Simulation summary

crystal  symmetry  functional  theoretical E_g [eV]
triclinic Yb2Te5O13  P-1, #2  DFT-HSE06  3.74